Computed values

LaMoAsO (P4/nmm) by r²SCAN → shear modulus 43.9 GPa, modulus of elasticity in tension 116 GPa, Poisson ratio 0.32, density ρ 7.20 g/cm³, bulk modulus 105 GPa, universal anisotropy index (5G_V/GR + KV/KR − 6) 1.0